Computed values

Q: What does r2SCAN give for Cl at the Σ17 (410) symmetric tilt grain boundary ([001] tilt axis) in fcc Cu (solute at the Cu site with the most free volume, 1 atom per 0.79 nm²) (remark: this method missed its lab check)?
A: The impurity segregation energy with respect to the substitutional position in bulk Cu (negative = attractive) is -1.18 eV.